Simulation summary

| crystal | symmetry | system | theory | remark | result |
|---|---|---|---|---|---|
| cubic cesium tantalum iodide Cs2TaI6 | No. 225 | - | PET-OMat-S (machine-learned potential) | - | compression modulus 7 GPa |
| WSSe | Pmma | - | r2SCAN+D3(BJ) | - | cell parameter a 12.79 Å; cell length b 3.232 Å; length of lattice vector c 5.591 Å |
| trigonal Mg3Y3AgCuZn | No. 143 | Sn incorporated on the Zn sublattice (Sn_Zn), 1-in-6 replacement | DFT (PBEsol) | - | substitutional energy -1.23 eV |
| PtNi8 | I4/mmm | (110) surface, 10.6 Å film | PBEsol+DMFT | - | long-time d-shell moment in the paramagnet (maximum over sites) 0.754 Bohr magnetons; largest equal-time local magnetic moment of any d shell 1.049 Bohr magnetons; QP mass enhancement 3.399 |
| ScInSe3 | Cmc21 | - | r2SCANh | - | theoretical energy gap 1.46 eV |
| tetragonal Pb2Sn2Te3S | No. 123 | - | DFT (r2SCAN) | - | E_f -0.35 eV/atom |
| monoclinic Y4PtSe2S | No. 10 | neutral S vacancy (V_S), periodic cell with 32 atoms | vdW-DF2 | - | DOS within ~0.4 eV of E_F 0.648 states/eV per atom |
| tetragonal copper indium iron selenide Cu2InFeSe4 | No. 121 | - | DFT (PBEsol) | - | DOS within ~0.2 eV of E_F 0.549 states/eV per atom; spin polarization P close to the Fermi level -21.31 %; maximum spin magnetic moment on a single atom 3.115 Bohr magnetons |
| La5NS4 | R-3m | (010) surface, 7.9 Å film | DFT (r2SCAN) | - | DOS within ~0.2 eV of E_F 0.634 states/eV per atom |
| cubic intermetallic Fe5Al3 | No. 229 | Ga incorporated on the Al sublattice (Ga_Al), 1-in-12 replacement | rMS-RPBEl | doubtful: the cells may be in different spin or electronic states, so their differences needn't come from the stated change | DOS within ~0.4 eV of E_F 0.773 states/eV per atom; spin polarization P close to the Fermi level -19.26 %; total magnetization of the cell 15.03 Bohr magnetons; maximum spin magnetic moment on a single atom 2.265 Bohr magnetons |
| WO3 | Pm-3m | Au substituting for W, 1 in 8 | DFT (LDA) | doubtful | total magnetization of the cell 0.333 Bohr magnetons; maximum spin magnetic moment on a single atom 0.025 Bohr magnetons |
| intermetallic Zn3In | - | slab cut parallel to the (001) plane, ~8 Å thick, outermost In replaced by Pb | rMS-RPBEl | doubtful | DOS within ~0.2 eV of E_F 0.197 states/eV per atom |
| orthorhombic titanium telluride Ti5Te | No. 65 | (100) slab, d_slab = 8.1 Å | hybrid DFT (HSE06) | - | work function φ 3.89 eV |
| Sr2Cu4Ga3Sn | P-4m2 | - | hybrid DFT (HSE06) | - | DOS within ~0.4 eV of E_F 0.370 states/eV per atom |
| MnFeNi2 | Pmmm | (110) surface, 8.1 Å film | DFT (r2SCAN) | not the ground state | magnetic moment per atom 1.98 μB/atom |
| IrGa2 | P-62m | (10-10) surface, 18.4 Å film | DFT (PBEsol) | - | theoretical energy gap 0.00 eV |